Simulation summary

Compound; Case; Functional; Remark; Result
aqueous-phase scission of the silicon–nitrogen bond in SiF₃-NHBH₂ (a molecular model for SiBN) by the HF₂⁻ ion; microsolvated by 3 extra waters, 1 mol/L etchant, associative route; DLPNO-CCSD(T)/CBS//B3LYP-D4 plus ωB97M-V/SMD solvation; this method missed its lab check; "Gibbs free energy of the reactant complex relative to the separated reactants at 25 °C 25.6 kJ/mol; G(first intermediate, adduct) − G(separated reactants) at 25 °C -17.0 kJ/mol; Gibbs energy ΔG of the 2nd intermediate (addition complex) relative to the infinitely separated reactants at 25 °C 30.5 kJ/mol; Gibbs energy ΔG of the post-reactive complex relative to the reactants at infinite separation (25 °C) -93.0 kJ/mol"
the aqueous cleavage of the Si-Br bond of Si(SiH3)3-Br (a cluster model of silicon after a halogen's etch) by water; no further explicit waters, etchant at 1 mol/L, direct path with no adduct; DLPNO-CCSD(T)/CBS//B3LYP-D4 plus ωB97M-V/SMD solvation; this method missed its lab check; "Gibbs free energy of the reactant complex relative to the separated reactants at 25 °C 20.0 kJ/mol; Gibbs energy ΔG of the post-reactive complex relative to the reactants at infinite separation (25 °C) 53.5 kJ/mol"
the aqueous cleavage of the Si-N bond of Si(NH2)2(OH)-NHSiH3 (a cluster model of silicon nitride) by acid hydrolysis with H3O⁺; 6 further explicit waters, etchant at 1 mol/L, associative path; r²SCAN-D4/SMD//B3LYP-D4; this method missed its lab check; "Gibbs free energy of the reactant complex relative to the separated reactants at 25 °C -22.1 kJ/mol; Gibbs energy of activation Δ‡G for TS1 measured from the isolated reactants (formation of the Si-O bond, 25 °C) -0.1 kJ/mol; G(first intermediate, adduct) − G(separated reactants) at 25 °C -27.7 kJ/mol; Gibbs energy ΔG at 25 °C of transition state 2 (2 hydrogen transfers) referenced to infinitely separated reactants -22.0 kJ/mol; Gibbs energy ΔG of the 2nd intermediate (addition complex) relative to the infinitely separated reactants at 25 °C -26.9 kJ/mol; relative free energy ΔG of the adduct INT3 at 25 °C with the separated reactants as reference -76.6 kJ/mol"
Si–O bond cleavage in SiF₃-OHf(OH)₃ (hafnium silicate cluster model) by HF in aqueous solution; microsolvated by 3 extra waters, 1 mol/L etchant, associative route; LC-ωPBE-D3(BJ)/SMD//B3LYP-D4; "this method missed its lab check; includes the metal's uptake of water; the metal may hold too few waters; forms with a further bridge, which can be much lower, were left out"; "Gibbs free energy of the reactant complex relative to the separated reactants at 25 °C -52.9 kJ/mol; Gibbs energy of activation Δ‡G for TS1 measured from the isolated reactants (formation of the Si-F bond, 25 °C) -40.1 kJ/mol; G(first intermediate, adduct) − G(separated reactants) at 25 °C -66.0 kJ/mol; Gibbs energy ΔG at 25 °C of transition state 2 (2 hydrogen transfers) referenced to infinitely separated reactants -26.4 kJ/mol; Gibbs energy ΔG of the 2nd intermediate (addition complex) relative to the infinitely separated reactants at 25 °C -42.5 kJ/mol; ΔG(TS3, Si–O formation) vs. separated reactants at 25 °C -27.3 kJ/mol"
Si-Cl bond cleavage in Si(SiH₃)₃-Cl (cluster model of halogen-etched Si) by aqueous HF₂⁻; microsolvated by 3 extra waters, 1 mol/L etchant, associative route; ωB97M-V/SMD//B3LYP-D4; this method missed its lab check; "Gibbs free energy of the reactant complex relative to the separated reactants at 25 °C 17.6 kJ/mol; Gibbs energy of activation Δ‡G for TS1 measured from the isolated reactants (formation of the Si-F bond, 25 °C) 18.1 kJ/mol; ΔG(INT) vs. separated reactants (adduct, 25 °C) -13.0 kJ/mol; Gibbs energy ΔG of the post-reactive complex relative to the reactants at infinite separation (25 °C) -27.4 kJ/mol"
the aqueous oxidation of the Ge-Ge bond of Ge(OGeH3)3-GeH3 (a cluster model of germanium under its native oxide) by HO2⁻; 3 further explicit waters, etchant at 1 mol/L, multistep oxidation; ωB97M-V/SMD//B3LYP-D4; this method missed its lab check; "Gibbs free energy of the reactant complex relative to the separated reactants at 25 °C 14.7 kJ/mol; Gibbs energy of activation Δ‡G for TS1 measured from the isolated reactants (formation of the Ge-O bond, 25 °C) 23.0 kJ/mol; ΔG(INT) vs. separated reactants (adduct, 25 °C) 5.9 kJ/mol; Gibbs energy ΔG of the post-reactive complex relative to the reactants at infinite separation (25 °C) -358.5 kJ/mol"
cleavage of the Sn-O bond in SnF₃-OSi(OH)₃ (a model cluster for Sn silicate) by aqueous H₃PO₄; microsolvated by 3 extra waters, 1 mol/L etchant, metal binds the entering ligand first; r²SCAN-D4/SMD//B3LYP-D4; "this method missed its lab check; includes the metal's uptake of water; the metal may hold too few waters; forms with a further bridge, which can be much lower, were left out"; "Gibbs free energy of the reactant complex relative to the separated reactants at 25 °C -133.5 kJ/mol; Gibbs energy of activation Δ‡G for TS1 measured from the isolated reactants (formation of the Sn-O bond, 25 °C) -77.6 kJ/mol; relative Gibbs energy of intermediate 1 (bond intact, new group other than H2O on the metal center, 25 °C, separated reactants = 0) -144.5 kJ/mol; Gibbs free energy of the second intermediate (bond intact, new non-water ligand on the metal) relative to the separated reactants at 25 °C -122.3 kJ/mol; Gibbs energy ΔG of the Sn–O bond-breaking transition state TS3 at 25 °C referenced to infinitely separated reactants -86.1 kJ/mol; Gibbs energy ΔG of the post-reactive complex relative to the reactants at infinite separation (25 °C) -134.1 kJ/mol"
the aqueous cleavage of the Si-N bond of Si(CH3)2(NH2)-NHSiH3 (a cluster model of SiCN) by HF2⁻ with NH4⁺; 3 further explicit waters, etchant at 1 mol/L, its parts already together, associative path; LC-ωPBE-D3(BJ)/SMD//B3LYP-D4; this method missed its lab check; "Gibbs free energy of the reactant complex relative to the separated reactants at 25 °C 0.0 kJ/mol; Gibbs energy of activation Δ‡G for TS1 measured from the isolated reactants (formation of the Si-F bond, 25 °C) 25.4 kJ/mol; G(first intermediate, adduct) − G(separated reactants) at 25 °C -15.2 kJ/mol; Gibbs energy ΔG of the 2nd intermediate (addition complex) relative to the infinitely separated reactants at 25 °C 13.0 kJ/mol; Gibbs energy ΔG of the Si–N bond-breaking transition state TS3 at 25 °C referenced to infinitely separated reactants 20.8 kJ/mol; Gibbs energy ΔG of the post-reactive complex relative to the reactants at infinite separation (25 °C) -9.2 kJ/mol"
Si–H bond-breaking reaction of SiH(GeH₃)(OH)–H, a cluster model for SiGe, with HF₂⁻(aq); microsolvated by 3 extra waters, 1 mol/L etchant, associative route; r²SCAN-D4/SMD//B3LYP-D4; this method missed its lab check; "Gibbs free energy of the reactant complex relative to the separated reactants at 25 °C 13.4 kJ/mol; Gibbs energy of activation Δ‡G for TS1 measured from the isolated reactants (formation of the Si-F bond, 25 °C) 54.1 kJ/mol; ΔG(INT) vs. separated reactants (adduct, 25 °C) 27.4 kJ/mol; relative Gibbs energy of TS2 (Si-H cleavage and H transfer, 25 °C, separated reactants = 0) 37.7 kJ/mol; Gibbs energy ΔG of the post-reactive complex relative to the reactants at infinite separation (25 °C) -88.9 kJ/mol"
wet-etch hydrolysis of the Si-O bond of Si(CH₂OH)(OH)₂-OSiH₃ by water with H₃PO₄ as helper (cluster stand-in for a low-k film or silane monolayer); microsolvated by 3 extra waters, 1 mol/L etchant, associative route; r²SCAN-D4/SMD//B3LYP-D4; this method missed its lab check; "Gibbs free energy of the reactant complex relative to the separated reactants at 25 °C -5.0 kJ/mol; ΔG(INT) vs. separated reactants (adduct, 25 °C) 54.4 kJ/mol; ΔG‡ of the second TS (Si–O scission with H transfer, 25 °C) measured from the separated reactants 59.4 kJ/mol; Gibbs energy ΔG of the post-reactive complex relative to the reactants at infinite separation (25 °C) 12.0 kJ/mol"
aqueous-phase reaction of F⁻ with Si(SiH₃)F₂-SiH₃ (Si cluster model) that breaks the Si-Si bond; microsolvated by 2 extra waters, 1 mol/L etchant, associative route; ωB97M-V/C-PCM//B3LYP-D4; this method missed its lab check; "Gibbs free energy of the reactant complex relative to the separated reactants at 25 °C 16.3 kJ/mol; Gibbs energy of activation Δ‡G for TS1 measured from the isolated reactants (formation of the Si-F bond, 25 °C) 23.5 kJ/mol; G(first intermediate, adduct) − G(separated reactants) at 25 °C -29.8 kJ/mol; Gibbs energy of the second transition state relative to the separated reactants (Si-O forms and Si-Si breaks, 25 °C) 23.4 kJ/mol; ΔG of the second intermediate vs. separated reactants (bond broken, new group bound to the center, 25 °C) 19.2 kJ/mol; G(TS3, 2 H transfers) − ΣG(isolated reactants) at 25 °C 19.4 kJ/mol"
splitting of the silicon–oxygen bond in Si(OH)₃-OH by the joint action of H₃PO₄ and the H₃O⁺ cation in water; microsolvated by 3 additional H2O, c(preassociated etchant) = 1 mol/L, associative path; r²SCAN-D4/SMD//B3LYP-D4; this method missed its lab check; "Gibbs free energy of the reactant complex relative to the separated reactants at 25 °C 17.6 kJ/mol; Gibbs energy of activation Δ‡G for TS1 measured from the isolated reactants (formation of the Si-O bond, 25 °C) 50.7 kJ/mol; Gibbs energy of the Si–O cleavage transition state (TS2) at 25 °C measured from the reactants at infinite separation 54.2 kJ/mol; Gibbs energy ΔG of the post-reactive complex relative to the reactants at infinite separation (25 °C) 17.6 kJ/mol"
aqueous-phase reaction of F⁻ with SiH₂(OSiH₃)–OSiH₃ (HSQ cluster model) that breaks the Si–O bond; microsolvated by 3 extra waters, 1 mol/L etchant, associative route; r²SCAN-D4/SMD//B3LYP-D4; this method missed its lab check; "Gibbs free energy of the reactant complex relative to the separated reactants at 25 °C 24.0 kJ/mol; ΔG(INT) vs. separated reactants (adduct, 25 °C) 21.2 kJ/mol; Gibbs energy ΔG of the post-reactive complex relative to the reactants at infinite separation (25 °C) 29.5 kJ/mol"
the aqueous oxidation of the Si-Ge bond of SiH2(OH)-GeH3 (a cluster model of SiGe) by ClO⁻; 3 further explicit waters, etchant at 1 mol/L, one-step oxidation; PBE0-D3(BJ)/SMD//B3LYP-D4; this method missed its lab check; "Gibbs free energy of the reactant complex relative to the separated reactants at 25 °C 13.7 kJ/mol; Gibbs energy of the transition state relative to the separated reactants (Si-O forms, Ge-O forms, Si-Ge breaks and O-Cl breaks, 25 °C) 37.9 kJ/mol; Gibbs energy ΔG of the post-reactive complex relative to the reactants at infinite separation (25 °C) -408.3 kJ/mol"
aqueous-phase silicon–nitrogen bond scission by H₃PO₄ with H₃O⁺ participation in silicon oxynitride modeled as the Si(OSiH₃)(NH₂)₂-NHSiH₃ cluster; microsolvated by 3 additional H2O, c(preassociated etchant) = 1 mol/L, associative path; r²SCAN-D4/SMD//B3LYP-D4; this method missed its lab check; "Gibbs free energy of the reactant complex relative to the separated reactants at 25 °C -15.6 kJ/mol; Gibbs energy of activation Δ‡G for TS1 measured from the isolated reactants (formation of the Si-O bond, 25 °C) -9.3 kJ/mol; G(first intermediate, adduct) − G(separated reactants) at 25 °C -74.2 kJ/mol; relative free energy of TS2 at 25 °C (Si-O bond formation, separated reactants taken as zero) -36.5 kJ/mol; Gibbs energy ΔG of the 2nd intermediate (addition complex) relative to the infinitely separated reactants at 25 °C -63.5 kJ/mol; Gibbs energy ΔG of transition state 3 (hydrogen transfer step) with respect to infinitely separated reactants at 25 °C -65.6 kJ/mol"
wet-etch reaction in which aqueous OH⁻ breaks the Ge-Ge bond of germanium modeled as a Ge(GeH₃)(OH)F-GeH₃ cluster; microsolvated by 3 extra waters, 1 mol/L etchant, associative route; ωB97M-V/C-PCM//B3LYP-D4; this method missed its lab check; "Gibbs free energy of the reactant complex relative to the separated reactants at 25 °C -0.2 kJ/mol; first transition-state free energy with respect to infinitely separated reactants (germanium–oxygen bond formation and hydrogen transfer, 25 °C) 11.2 kJ/mol; G(first intermediate, adduct) − G(separated reactants) at 25 °C -17.9 kJ/mol; Gibbs free energy of TS2 (Ge–Ge bond cleavage) relative to the separated reactants at 25 °C 35.4 kJ/mol; ΔG of the second intermediate vs. separated reactants (bond broken, new group bound to the center, 25 °C) 32.0 kJ/mol; Gibbs energy ΔG of transition state 3 (hydrogen transfer step) with respect to infinitely separated reactants at 25 °C 49.1 kJ/mol"
aqueous oxidation of the Ge-Ge bond of Ge(OGeH3)2(GeH3)-GeH3 (a cluster model of germanium under its native oxide) by peracetic acid; 3 extra explicit H2O, [etchant] = 1 M, multistep oxidation pathway; ωB97M-V/SMD//B3LYP-D4; this method missed its lab check; "Gibbs free energy of the reactant complex relative to the separated reactants at 25 °C 12.9 kJ/mol; free energy of TS1 with respect to the isolated reactants at 25 °C (Ge–O formation with 4 H transfers) 73.1 kJ/mol; ΔG(INT) vs. separated reactants (adduct, 25 °C) 26.7 kJ/mol; Gibbs energy ΔG of the post-reactive complex relative to the reactants at infinite separation (25 °C) -372.6 kJ/mol"
aqueous cleavage of the Si-O bond of Si(OH)-O at a corner of the cube Si8O12, whose other corners bear H (a cluster model of SiO2) by HF2⁻; microsolvated by 3 extra waters, 1 mol/L etchant, associative route; ωB97M-V/C-PCM//B3LYP-D4; this method missed its lab check; "Gibbs free energy of the reactant complex relative to the separated reactants at 25 °C 16.5 kJ/mol; Gibbs energy of activation Δ‡G for TS1 measured from the isolated reactants (formation of the Si-F bond, 25 °C) 54.3 kJ/mol; ΔG(INT) vs. separated reactants (adduct, 25 °C) 40.4 kJ/mol; ΔG‡ of the second TS (Si–O scission with H transfer, 25 °C) measured from the separated reactants 54.9 kJ/mol; Gibbs energy ΔG of the post-reactive complex relative to the reactants at infinite separation (25 °C) 15.7 kJ/mol"
HF₂⁻-mediated Si–N bond breaking in the SiF₃-N(SiH₃)₂ cluster model of silicon nitride in water; no explicit water beyond the model, etchant concentration 1 mol·L⁻¹, associative mechanism; LC-ωPBE-D3(BJ)/SMD//B3LYP-D4; "this method missed its lab check; with so few waters the separated reactants lie too high, so the etchant seems too reactive"; "Gibbs free energy of the reactant complex relative to the separated reactants at 25 °C 29.1 kJ/mol; G(first intermediate, adduct) − G(separated reactants) at 25 °C -24.8 kJ/mol; Gibbs free energy of TS2 (Si–F bond formation with H transfer) relative to the separated reactants at 25 °C 24.2 kJ/mol; Gibbs energy ΔG of the 2nd intermediate (addition complex) relative to the infinitely separated reactants at 25 °C -72.8 kJ/mol; Gibbs energy ΔG of the Si–N bond-breaking transition state TS3 at 25 °C referenced to infinitely separated reactants -58.4 kJ/mol; Gibbs energy ΔG of the post-reactive complex relative to the reactants at infinite separation (25 °C) -70.3 kJ/mol"
aqueous-phase rupture of the Si-H bond of the Si model SiH₂(SiH₃)-H by HF accompanied by H₃O⁺; reactants plus 3 explicit H2O, preformed etchant complex conc. 1 M, direct non-adduct route; r²SCAN-D4/SMD//B3LYP-D4; this method missed its lab check; "Gibbs free energy of the reactant complex relative to the separated reactants at 25 °C 32.0 kJ/mol; ΔG‡ vs. separated reactants (Si–F formation, Si–H cleavage, 3 H transfers, 25 °C) 88.2 kJ/mol; Gibbs energy ΔG of the post-reactive complex relative to the reactants at infinite separation (25 °C) -33.9 kJ/mol"
the aqueous oxidation of the Si-C bond of Si(OSiH3)(OH)2-CH3 (a cluster model of a low-k organosilicate) by peracetic acid; 3 further explicit waters, etchant at 1 mol/L, multistep oxidation; ωB97M-V/SMD//B3LYP-D4; this method missed its lab check; "Gibbs free energy of the reactant complex relative to the separated reactants at 25 °C 18.2 kJ/mol; free energy of TS1 with respect to the isolated reactants at 25 °C (Si–O formation with 4 H transfers) 103.4 kJ/mol; ΔG(INT) vs. separated reactants (adduct, 25 °C) 61.5 kJ/mol; Gibbs energy ΔG of the post-reactive complex relative to the reactants at infinite separation (25 °C) -319.8 kJ/mol"
NH₂O⁻-mediated Si–N bond breaking in the Si(NHSiH₃)₃-NH₂ cluster model of silicon nitride in water; microsolvated by 3 extra waters, 1 mol/L etchant, associative route; ωB97M-V/SMD//B3LYP-D4; this method missed its lab check; "Gibbs free energy of the reactant complex relative to the separated reactants at 25 °C 10.7 kJ/mol; first transition-state free energy with respect to infinitely separated reactants (silicon–oxygen bond formation and hydrogen transfer, 25 °C) 57.5 kJ/mol; G(first intermediate, adduct) − G(separated reactants) at 25 °C 27.7 kJ/mol; relative Gibbs energy of TS2 (hydrogen transfer, 25 °C, separated reactants as zero) 40.5 kJ/mol; Gibbs energy ΔG of the 2nd intermediate (addition complex) relative to the infinitely separated reactants at 25 °C 6.5 kJ/mol"
HBr attack on a MoO₂(OH)-OMoO₂OH cluster representing MoO₃ with Mo–O bond rupture in aqueous medium; via initial addition of the incoming ligand to the metal, 1 M etchant as a preformed complex, 3 added explicit waters; ωB97M-V/C-PCM//B3LYP-D4; "this method missed its lab check; includes the metal's uptake of water; the metal may hold too few waters; forms with a further bridge, which can be much lower, were left out"; "Gibbs free energy of the reactant complex relative to the separated reactants at 25 °C -24.8 kJ/mol; G(intermediate) − G(separated reactants) at 25 °C (bond intact, new non-aqua ligand on the metal) -29.2 kJ/mol; Gibbs energy ΔG of the post-reactive complex relative to the reactants at infinite separation (25 °C) 6.1 kJ/mol"
aqueous cleavage of the Si-C bond of Si(OH)2-CH2 in the ring Si(OH)2CH2(SiH2CH2) (a cluster model of SiC or SiCO) by acid hydrolysis with H3O⁺; reactants plus 3 explicit H2O, etchant conc. 1 M, direct non-adduct route; ωB97M-V/SMD//B3LYP-D4; "this method missed its lab check; probably too high, as the hydronium must stay beside the bond"; "Gibbs free energy of the reactant complex relative to the separated reactants at 25 °C 35.2 kJ/mol; G_rel(TS) referenced to separated reactants, Si-O bond making, Si-C bond breaking plus H transfer, 25 °C 115.4 kJ/mol; Gibbs energy ΔG of the post-reactive complex relative to the reactants at infinite separation (25 °C) -128.7 kJ/mol"
the aqueous cleavage of the Ge-Si bond of Ge(OH)3-SiH3 (a cluster model of SiGe) by acid hydrolysis with H3O⁺; 3 further explicit waters, etchant at 1 mol/L, dissociative path; ωB97M-V/SMD//B3LYP-D4; "this method missed its lab check; probably too high, as the hydronium must stay beside the bond"; "Gibbs free energy of the reactant complex relative to the separated reactants at 25 °C 19.8 kJ/mol; Gibbs energy of the first transition state relative to the separated reactants, Ge-Si breaks and H transfer, 25 °C 231.9 kJ/mol; G_INT − ΣG(isolated reactants) at 25 °C for the bond-broken intermediate with the vacated site unoccupied 166.3 kJ/mol; Gibbs energy ΔG of the post-reactive complex relative to the reactants at infinite separation (25 °C) 21.2 kJ/mol"
aqueous cleavage of the Si-N bond of Si(OSi(OH)3)(OH)2-NHSiH3 (a cluster model of nitride with silica on it) by HF with HCl; microsolvated by 3 additional H2O, c(preassociated etchant) = 1 mol/L, associative path; ωB97M-V/C-PCM//B3LYP-D4; this method missed its lab check; "Gibbs free energy of the reactant complex relative to the separated reactants at 25 °C -9.2 kJ/mol; first transition-state free energy with respect to infinitely separated reactants (silicon–fluorine bond formation and hydrogen transfer, 25 °C) 5.9 kJ/mol; ΔG(INT) vs. separated reactants (adduct, 25 °C) -35.7 kJ/mol; Gibbs energy of the Si–N cleavage transition state (TS2) at 25 °C measured from the reactants at infinite separation -13.0 kJ/mol; Gibbs energy ΔG of the post-reactive complex relative to the reactants at infinite separation (25 °C) -85.6 kJ/mol"
OH⁻(aq) with N(CH₃)₄⁺(aq) cleaving the Si-Si bond of SiF₂-Si on an edge of a ten-atom silicon cluster capped with H modelling a (100) surface; microsolvated by 3 additional H2O, c(preassociated etchant) = 1 mol/L, associative path; PBE0-D3(BJ)/SMD//B3LYP-D4; this method missed its lab check; "Gibbs free energy of the reactant complex relative to the separated reactants at 25 °C 27.6 kJ/mol; G(first intermediate, adduct) − G(separated reactants) at 25 °C -50.3 kJ/mol; Gibbs free energy of TS2 (Si–Si bond cleavage) relative to the separated reactants at 25 °C -32.3 kJ/mol; ΔG of the second intermediate vs. separated reactants (bond broken, new group bound to the center, 25 °C) -41.4 kJ/mol; Gibbs energy ΔG of transition state 3 (hydrogen transfer step) with respect to infinitely separated reactants at 25 °C -43.0 kJ/mol; Gibbs energy ΔG of the post-reactive complex relative to the reactants at infinite separation (25 °C) -132.0 kJ/mol"
the aqueous cleavage of the Ge-Si bond of GeH2(OH)-SiH3 (a cluster model of SiGe) by OH⁻ with N(CH3)4⁺; 3 further explicit waters, etchant at 1 mol/L, its parts already together, associative path; LC-ωPBE-D3(BJ)/SMD//B3LYP-D4; this method missed its lab check; "Gibbs free energy of the reactant complex relative to the separated reactants at 25 °C 5.8 kJ/mol; first transition-state free energy with respect to infinitely separated reactants (germanium–oxygen bond formation and hydrogen transfer, 25 °C) 33.6 kJ/mol; G(first intermediate, adduct) − G(separated reactants) at 25 °C 31.6 kJ/mol; Gibbs energy of the Ge–Si cleavage transition state (TS2) at 25 °C measured from the reactants at infinite separation 98.7 kJ/mol; ΔG of the second intermediate vs. separated reactants (bond broken, new group bound to the center, 25 °C) 79.7 kJ/mol; Gibbs energy ΔG of transition state 3 (hydrogen transfer step) with respect to infinitely separated reactants at 25 °C 89.4 kJ/mol"
aqueous oxidation of the Si-Si bond of SiH2(NH2)-SiH3 (a cluster model of silicon-rich nitride) by HO2⁻; 3 extra explicit H2O, [etchant] = 1 M, multistep oxidation pathway; LC-ωPBE-D3(BJ)/SMD//B3LYP-D4; this method missed its lab check; "Gibbs free energy of the reactant complex relative to the separated reactants at 25 °C 14.1 kJ/mol; Gibbs energy of activation Δ‡G for TS1 measured from the isolated reactants (formation of the Si-O bond, 25 °C) 33.0 kJ/mol; relative Gibbs free energy of Int1 (bond unbroken, 25 °C, separated reactants = 0) 24.5 kJ/mol; ΔG‡_TS2 vs. infinitely separated reactants, Si-O formation with Si-O scission, 25 °C 43.9 kJ/mol; Gibbs energy ΔG of the 2nd intermediate (addition complex) relative to the infinitely separated reactants at 25 °C 16.2 kJ/mol; Gibbs energy of the third transition state relative to the separated reactants (Si-O forms, Si-Si breaks and O-O breaks, 25 °C) 62.7 kJ/mol"
the aqueous oxidation of the Si-Si bond of SiH(OH)2-SiH3 (a cluster model of silicon) by H2SO5; 3 further explicit waters, etchant at 1 mol/L, its parts already together, one-step oxidation; LC-ωPBE-D3(BJ)/SMD//B3LYP-D4; this method missed its lab check; "Gibbs free energy of the reactant complex relative to the separated reactants at 25 °C 16.4 kJ/mol; transition-state Gibbs free energy relative to separated reactants, formation of 2 Si-O bonds with Si-Si and O-O cleavage and 3 H transfers at 25 °C 82.0 kJ/mol; Gibbs energy ΔG of the post-reactive complex relative to the reactants at infinite separation (25 °C) -536.3 kJ/mol"
aqueous-phase scission of the aluminum–oxygen bond in AlCl₂(H₂O)-OAl(OH)₂(H₂O) (a molecular model for Al₂O₃) by the OH⁻ ion; 3 additional explicit water molecules, 1 M etchant, hydrolysis; ωB97M-V/C-PCM//B3LYP-D4; "this method missed its lab check; includes the metal's uptake of water; the metal may hold too few waters; forms with a further bridge, which can be much lower, were left out"; "Gibbs free energy of the reactant complex relative to the separated reactants at 25 °C -117.9 kJ/mol; ΔG‡ (Al–O cleavage, 25 °C, vs. separated reactants) -80.4 kJ/mol; Gibbs energy ΔG of the post-reactive complex relative to the reactants at infinite separation (25 °C) -109.2 kJ/mol"
the aqueous cleavage of the Ge-Si bond of Ge(OH)3-SiH3 (a cluster model of SiGe) by OH⁻ with N(CH3)4⁺; 3 further explicit waters, etchant at 1 mol/L, its parts already together, associative path; ωB97M-V/SMD//B3LYP-D4; this method missed its lab check; "Gibbs free energy of the reactant complex relative to the separated reactants at 25 °C -8.1 kJ/mol; Gibbs energy of activation Δ‡G for TS1 measured from the isolated reactants (formation of the Ge-O bond, 25 °C) 21.4 kJ/mol; G(first intermediate, adduct) − G(separated reactants) at 25 °C -0.6 kJ/mol; Gibbs energy of the Ge–Si cleavage transition state (TS2) at 25 °C measured from the reactants at infinite separation 72.6 kJ/mol; ΔG of the second intermediate vs. separated reactants (bond broken, new group bound to the center, 25 °C) 67.1 kJ/mol; Gibbs energy ΔG of transition state 3 (hydrogen transfer step) with respect to infinitely separated reactants at 25 °C 72.8 kJ/mol"